First-principles data

amorphous InGaZnO4, In atom (bonded to 6 O; to 7 O without the defect; 3.65 Å from the defect) at interstitial H (charge -1; as a hydroxyl; nearest metals Zn at 2.3 Å, Ga at 2.4 Å, Zn at 2.6 Å, Ga at 2.7 Å and Zn at 2.7 Å) by HSE06 on r2SCAN geometries (remark: such values missed their lab check, which had only other elements; a learned potential made the glass; the structure isn't a minimum in HSE06; it may ionize in a larger cell; metals trap two of the electrons, and in HSE06 such forms are almost never as stable as charge +1; includes a lasting rearrangement of the glass) => ¹¹⁵In nuclear quadrupole coupling constant (C_Q) 263 MHz